According to r2SCAN meta-GGA, a neutral Co-site vacancy in tetragonal MnCoNi6 [P4/mmm] (32-atom cell, μi = μi(pure element)) (remark: doubtful: it includes the strain energy of another functional's geometry) has a formation enthalpy of 1.34 eV.
According to DFT (PBEsol), a neutral H interstitial defect in trigonal SnSi5C6 [P3m1] (48-atom cell, μi = μi(pure element)) has a formation enthalpy of 1.90 eV.
At the DFT (PBEsol) level, a neutral O-site vacancy (site 4 of 4) in monoclinic CdZnW2O8 [P2] (24-atom cell, μi = μi(pure element)) shows a formation enthalpy of 4.69 eV.
At the SevenNet-l3i5 (machine-learned potential) level, neutral interstitial Ba in tetragonal Ba2ZrSnO6 [P4/mmm] (30-atom cell, μi = μi(pure element)) shows a formation enthalpy of 8.57 eV.
At the DFT (PBEsol) level, neutral interstitial Si in cubic nickel disilicide [Fm-3m] (Si-rich limit, 24-atom supercell) shows a formation enthalpy of 4.02 eV.
According to DFT (PBE), a neutral Si-site vacancy in tetragonal SnSiO4 [I4_1/amd] (36-atom cell, μi = μi(pure element)) has a formation enthalpy of 14.02 eV.
At the DFT (PBEsol) level, a neutral N vacancy (site 3 of 4) in In6GaAlN8 [P3m1] (32-atom cell, from the pure elements) shows a formation enthalpy of 2.14 eV.
At the DFT (PBEsol) level, a neutral H-site vacancy in B1 rubidium hydride (H-rich limit, 32-atom supercell) shows a formation enthalpy of 0.91 eV.
At the PET-OMat-S (machine-learned potential) level, a neutral N-site vacancy (next to 6 Sc) in rhombohedral Sc3In2N5 [R-3m] (30-atom cell, μi = μi(pure element)) shows a formation enthalpy of 3.68 eV.
According to DFT (PBEsol), a neutral Ni-site vacancy in L10 NiFe (Fe-rich limit, 32-atom supercell) has a formation enthalpy of 2.28 eV.
According to DFT (PBE), neutral antisite Al on the Zn sublattice in rhombohedral ZnAl [R-3m] (Zn-rich limit, 50-atom supercell) has a formation enthalpy of -0.01 eV.
According to PET-MAD-S 1.6+D3(BJ) (machine-learned potential), a neutral Bi-site vacancy (site 2 of 2) in triclinic Bi2Sb4Te9 [P1] (30-atom cell, μi = μi(pure element)) has a formation enthalpy of 1.92 eV.